Computed values

monoclinic Al4 B1 In1 N6 (Cm) by PBE (remark: doubtful: it includes the strain energy of another functional's geometry) => mixing energy relative to InAl5N6 and InB5N6 in the Cm structure 105.6 meV atom⁻¹